Computed values

Co at the Σ11 (332)[1-10] STGB in fcc Cu, with 0.83 solute atoms per square nanometre | DFT (PBEsol) (remark: the same calculation in r2SCAN missed its lab check; the solute's site lies off the boundary plane) | impurity segregation energy at its preferred segregation site, relative to its preferred site in bulk copper (negative if bound) 0.01 eV